Calculated properties

Ba3NiRuSbO9 (space group P-3m1, No. 164) was studied in r²SCAN+U, where its electron effective mass equals 21.00 m_e.
Within DFT-r2SCAN, NaBa2Fe2N3 (space group C2/c) is found to have an electron effective mass of 2.10 m_e.
Within r²SCAN+rVV10, Rb2HfI4Br2 (space group I4/mmm) is found to have an electron effective mass of 1.10 m_e.
Within r²SCAN+U, Sr2MnPaO6 (strontium manganese protactinium oxide) (space group I4/mmm, No. 139) is found to have an electron effective mass of 2.40 m_e.
Within DFT-r2SCAN, Fr2NaRhF6 (francium sodium rhodium fluoride) (space group Fm-3m, No. 225) is found to have an electron effective mass of 2.60 m_e.
BaNH (space group Cmcm) was studied in DFT-r2SCAN, where its electron effective mass equals 0.40 m_e.
NaBi2ScO6 (sodium bismuth scandium oxide) (space group R3, No. 146) was studied in DFT-r2SCAN, where its electron effective mass equals 0.54 m_e.
KAg2Cd2F7 (potassium silver cadmium fluoride) (space group Imm2, No. 44) was studied in DFT-r2SCAN, where its electron effective mass equals 0.60 m_e.
Within DFT-r2SCAN, K2TaO3F (space group I4mm) is found to have an electron effective mass of 0.47 m_e.
RbKPtP2 (rubidium potassium platinum phosphide) (space group Cmcm, No. 63) was studied in r²SCAN+rVV10, where its electron effective mass equals 1.10 m_e.
BaCoN3 (barium cobalt nitride) (space group C2/m, No. 12) was studied in DFT-r2SCAN, where its electron effective mass equals 4.70 m_e.
Within r²SCAN+rVV10, C12H28Cd3N30O2 (space group C2, No. 5) is found to have an electron effective mass of 2.80 m_e.
RbCaCrCl6 (space group P-31c) was studied in r²SCAN+U+rVV10, where its electron effective mass equals 28.00 m_e.
Within DFT-r2SCAN, K2OsO2Cl4 (space group I4/mmm, No. 139) is found to have an electron effective mass of 9.60 m_e.
Within DFT-r2SCAN, tetragonal perovskite strontium hafnate is found to have an electron effective mass of 0.64 m_e.
Within r²SCAN+rVV10, TiOCl3 (space group P21, No. 4) is found to have an electron effective mass of 3.00 m_e.
Within r²SCAN+rVV10, Pt(NH3)2(NO2)2 (space group C2/m, No. 12) is found to have an electron effective mass of 2.20 m_e.
BaZnAsH (space group P3m1) was studied in DFT-r2SCAN, where its electron effective mass equals 0.20 m_e.
farringtonite (magnesium phosphate) was studied in DFT-r2SCAN, where its electron effective mass equals 0.51 m_e.
RbPbI2F (space group P4/mmm) was studied in r²SCAN+rVV10, where its electron effective mass equals 0.23 m_e.
Within r²SCAN+U+rVV10, Na2PbVBr6 (sodium lead vanadium bromide) (space group R3, No. 146) is found to have an electron effective mass of 1.10 m_e.
C10H10O4 (space group P-1) was studied in r²SCAN+rVV10, where its electron effective mass equals 10.00 m_e.
Within r²SCAN+rVV10, NBrCl (space group P-1, No. 2) is found to have an electron effective mass of 1.50 m_e.
Ca2PdCl8 (calcium palladium chloride) (space group C2/m, No. 12) was studied in r²SCAN+rVV10, where its electron effective mass equals 1.30 m_e.